Calculated properties

r²SCAN run on rock-salt cadmium monosulfide [#225] finished: effective mass of electrons = 0.23 m0; vs observed: CdS (P63mc): electron mass 0.2 m_e (0 K)